{"compound": "CrCo₂Te₄", "space_group": "P-42m", "method": "PBEsol+DMFT", "remark": "not the ground state", "largest screened d-shell local moment in the paramagnetic phase [μB]": 0.879, "largest instantaneous d-electron local moment [μB]": 2.358, "quasiparticle mass enhancement": 2.152}
{"compound": "PbSn₃O₆", "space_group": "R3", "method": "HLE17", "hole conductivity effective mass (directional harmonic mean) [m_e]": 1.113}
{"compound": "InLaSi", "space_group": "P6₃/mmc", "method": "DFT-PBEsol", "V/N [Å^3/atom]": 24.4}
{"compound": "Co₄IrNb", "space_group": "F-43m", "method": "DFT-PBEsol", "total magnetic moment per atom [μ_B/atom]": 0.91}